Computed values

Task: estimate the DFT-r2SCAN result for non-crystalline Hf17.8Si13.1La4.6O56.1N8.4 (remark: a learned potential made the glass).
Answer: DC dielectric constant 13.706

Task: estimate the DFT-r2SCAN result for non-crystalline Si30.7Mg7.1B3.7O27.5N31 (remark: a learned potential made the glass).
Answer: DC dielectric constant 7.398